When the reaction CH3S* → CH3* + S* at a full inhibitor layer of methanethiol (bound by MeSH → CH3S* + ½ H2; 8.1 per nm²) on bare tungsten(110) (surface cell area 1.48 nm²) is calculated with r2SCAN+rVV10 (remark: other bonds change too), the d$_{TS}$(S–C) of the bond cleaved in the reaction is 2.15 angstrom, the minimum possible magnitude of the transition state's imaginary frequency is 382 cm-1 and the zero-point correction to the energy barrier (ΔZPE‡) is -0.07 eV.